## C12H4I4O2S4 (P-1)
r2SCAN+D4 results
energy of formation: 0.03 eV/atom

## RhNi₃Cu₄ (I4/mmm, tetragonal), at 5 GPa
r2SCAN+rVV10 results
density of states within about 0.2 eV of the Fermi level: 1.153 states/eV per atom
spin polarisation near the Fermi level: -69.86 %
largest spin moment on one atom: 0.698 μB

## MnFe₈Pd₂Ni (Pmm2, orthorhombic)
DFT-HSE06 results
remark: doubtful: the cell isn't fully relaxed
net moment: 2.51 μB/atom

## ordered CoNiSn₀.₅Ge₀.₅ (Pmc2₁, orthorhombic)
DFT-r2SCAN results
remark: doubtful: it includes the strain energy of another functional's geometry
energy of formation: -0.03 eV/atom

## NbMo₂CrN₄ (P3m1, trigonal)
DFT (LDA) results
calculated band gap: 0.00 eV

## Bi₂RuNiO₆ (P4/mmm, tetragonal)
mTASK results
calculated band gap: 0.00 eV

## Hf₂Ga₃ (Cmcm, orthorhombic), +1.5% uniaxial strain along [010]
DFT-PBEsol results
calculated band gap: 0.00 eV

## chalcopyrite ZnSnP₂ (I4̄2d, tetragonal), +2% biaxial strain in the (001) plane, other dimensions held
PBEsol+D3(BJ) results
calculated smallest direct gap: 0.711 eV
observed: unstrained ZnSnP2 (I-42d): band gap 1.66 eV

## TlICl₆ (R3̄m, rhombohedral)
DFT-r2SCAN results
volume: 33.0 Å³/atom

## CrAl₃ (I4/mmm, tetragonal), +2% uniaxial strain along [001]
PBEsol+DMFT results
remark: not the ground state
largest lasting moment of a d shell in the paramagnet: 2.044 μB
largest instantaneous moment of a d shell: 2.696 μB

## XeC₂O₄F₂ (C2/m, monoclinic), at 1 GPa
rVV10 results
remark: without LO-TO splitting
top optical phonon: 2282 cm-1

## Co₃CuAl₂ (P3m1, trigonal), at 4.5 GPa
DFT-r2SCAN results
remark: doubtful
volume: 11.8 Å³/atom

## Y2AuZn (Fm-3m)
rev-vdW-DF2 results
energy of formation: -0.64 eV/atom

## AgCu₃Zn₄ (P4/mmm, tetragonal)
r2SCAN-L results
remark: doubtful: it includes the strain energy of another functional's geometry
energy of formation: -0.04 eV/atom

## C₆H₈Cl₂N₂Ni (P2/c, monoclinic), at 1.5 GPa
DFT-HSE06 results
calculated band gap: 3.63 eV

## CoRu₂ (Cmcm, orthorhombic)
DFT-r2SCAN results
elastic Debye temperature: 554.7 K